Computed values

Task: estimate the r2SCAN result for La₃Zn₂Ga₃ intermetallic (Cmcm).
Answer: V/N 23.8 Å³/atom

Q: What does r2SCAN+U give for the magnesium nickel oxide MgNi₂O₄ (Cm)?
A: The V/N is 9.9 Å³/atom.

Q: What does r2SCAN give for CrTiN2 (R-3m)?
A: The V/N is 9.2 Å³/atom.

Q: What does r2SCAN+rVV10 give for the cesium cobalt neptunium selenide CsCoNpSe₃ (Cmcm)?
A: The V/N is 29.1 Å³/atom.

Task: estimate the r2SCAN result for NbSn₃ intermetallic (Imm2).
Answer: V/N 23.4 Å³/atom

Task: estimate the r2SCAN+rVV10 result for the tantalum platinum selenide Ta₂PtSe₆ (C2/m).
Answer: V/N 22.4 Å³/atom

Task: estimate the r2SCAN result for CrNi3Pd (P-1).
Answer: V/N 12.0 Å³/atom

Task: estimate the r2SCAN result for Ca₂In₅Sn₅ intermetallic (P1̄).
Answer: V/N 27.5 Å³/atom

Task: estimate the r2SCAN result for Mg₂Ga₄Al intermetallic (I4/mmm).
Answer: V/N 18.7 Å³/atom

Q: What does r2SCAN give for Y₂Zn₂Ga₃ intermetallic (Cmcm)?
A: The V/N is 19.4 Å³/atom.

Q: What does r2SCAN give for half-Heusler YPdSb?
A: The V/N is 23.7 Å³/atom.

Q: What does r2SCAN give for Ag₂Zn intermetallic (P6̄2m)?
A: The V/N is 16.1 Å³/atom.

Task: estimate the r2SCAN result for the chromium aluminum phosphide CrAlP (I4mm).
Answer: V/N 12.2 Å³/atom

Task: estimate the r2SCAN+U result for CaMn₂Si₄O₁₂ (P1).
Answer: V/N 11.3 Å³/atom

Task: estimate the r2SCAN+rVV10 result for the francium lead sulfide Fr₂PbS₂ (P2₁/c).
Answer: V/N 39.3 Å³/atom

Q: What does r2SCAN+rVV10 give for Ca2HgAs2 (Cmc21)?
A: The V/N is 24.9 Å³/atom.

Q: What does r2SCAN give for Hf5In (P-62m)?
A: The V/N is 22.1 Å³/atom.

Task: estimate the r2SCAN+U result for Sr2CoMoO6 (C2/m).
Answer: V/N 12.4 Å³/atom

Q: What does r2SCAN give for the lithium tin sulfide Li₂Sn₂S₃ (C2/m)?
A: The V/N is 21.9 Å³/atom.

Task: estimate the r2SCAN+rVV10 result for the potassium strontium chloride K₂SrCl₄ (Pbam).
Answer: V/N 30.6 Å³/atom

Task: estimate the r2SCAN result for Ca₃Cu₄Zn₄ intermetallic (Immm).
Answer: V/N 19.1 Å³/atom

Q: What does r2SCAN give for VRh₆Pt₅ intermetallic (Cmmm)?
A: The V/N is 14.2 Å³/atom.

Q: What does r2SCAN+U give for the rubidium manganese oxide RbMn₃O₈ (C2/m)?
A: The V/N is 14.4 Å³/atom.

Task: estimate the r2SCAN result for the lithium lanthanum neptunium oxide Li₂LaNpO₆ (R3̄).
Answer: V/N 13.5 Å³/atom

Q: What does r2SCAN give for BaZnAl₂ intermetallic (R3̄m)?
A: The V/N is 26.2 Å³/atom.

Task: estimate the r2SCAN result for the palladium copper germanide Pd₈CuGe₂ (Immm).
Answer: V/N 14.8 Å³/atom

Q: What does r2SCAN give for the platinum zinc bismuth phosphide Pt₇ZnBi₂P₂ (I4/mmm)?
A: The V/N is 18.7 Å³/atom.

Q: What does r2SCAN give for BaGa₂Sn intermetallic (Pnma)?
A: The V/N is 27.3 Å³/atom.

Q: What does r2SCAN give for BaYMg₆ intermetallic (P6̄m2)?
A: The V/N is 28.3 Å³/atom.

Q: What does r2SCAN give for ScZr₂ intermetallic (P6/mmm)?
A: The V/N is 23.0 Å³/atom.

Task: estimate the r2SCAN result for MgPtGa₂ intermetallic (Cmcm).
Answer: V/N 17.0 Å³/atom

Q: What does r2SCAN give for Pb₂InGeS₅ (Cmc2₁)?
A: The V/N is 23.8 Å³/atom.